We ran HSE06 on r²SCAN geometries on an O atom (bonded to 2 In and 2 Ga at 1.86 to 2.36 Å) in amorphous indium gallium oxide with an atomic In:Ga ratio of 1:5 (melt-quench model no. 1, without defects) (remark: such values missed their lab check; a learned potential made the glass) and found that its ¹⁷O NMR quadrupolar coupling parameter C_Q is -3.30 MHz.

We ran r²SCAN+rVV10 on a surface Si atom (bonded to 4 O; 2.8 Å below the surface's top heavy atom; one of 4 alike) of α-cristobalite SiO2(101) with 4.9 OCH3 per nm² and found that its Si-O bond length (min) is 1.61 Å and its length of the longest silicon–oxygen bond is 1.62 Å.

When an extra Ru atom in borophosphosilicate glass with 3 B and 2 P per 14 Si (ground-state site in each structural model, averaged over models) is calculated with PBEsol on r²SCAN geometries (remark: not checked against measurements; the glass is a bond-switching model), the (+/2+) defect level above the top of the valence band is 1.37 eV, the (0/+) defect level above the top of the valence band is 2.20 eV and the (−/0) defect level above the top of the valence band is 3.38 eV.

We ran scalar-relativistic r²SCAN on an isolated pair of neutral Cl and Ba atoms (lowest electronic state found, spin-unrestricted) (remark: spin-contaminated, so the true ground state's may differ) and found that its difference between the numbers of majority- and minority-spin electrons at 0.25 Å is 1 and its difference between the numbers of majority- and minority-spin electrons at 0.3 Å is 3.

We ran r²SCAN+rVV10 on monoclinic (P21/c) HfO<sub>2</sub> with Al on 12.5% and Si on 6.25% of cation sites and compensating vacancies on 3.12% of O sites (no applied stress, one SQS realization with cell contents Hf<sub>26</sub>Al<sub>4</sub>Si<sub>2</sub>O<sub>62</sub>) and found that its effective coordination of Al atoms is 4.8, its average bond length of Al is 1.871 Å, its effective coordination of Hf atoms is 6.3, its average bond length of Hf is 2.103 Å, its effective coordination of Si atoms is 4.4 and its average bond length of Si is 1.701 Å.

When a two-atom system of uncharged Rh and La in free space (state: lowest found, energy reference: free atoms) is calculated with scalar-relativistic LDA (remark: not checked against measurements), the interaction energy at a separation of 0.8 Å is 660.5 eV, the interaction energy at a separation of 0.9 Å is 408.2 eV, the interaction energy at a separation of 1 Å is 247.3 eV, the interaction energy at a separation of 1.1 Å is 147.7 eV, the interaction energy at a separation of 1.2 Å is 86.90 eV and the interaction energy at a separation of 1.3 Å is 49.63 eV.

We ran HSE06 on O on N's site beside a vacancy of N in free-standing monolayer h-BN (remark: such values missed their lab check) and found that its (0/+) defect level above the top of the valence band is 1.08 eV, its charge-state transition energy E(+1/0) on the absolute vacuum scale is -5.48 eV, its (−/0) defect level above the top of the valence band is 4.45 eV and its charge-state transition energy E(0/-1) on the absolute vacuum scale is -2.12 eV.

When gaseous GeCl2(CO) (name: carbonyldichlorogermanium) is calculated with ωB97M-V//ωB97X-D3(BJ), the root-mean-square radius of the excess electron's orbital at the optimized anion geometry is 2.1 Å.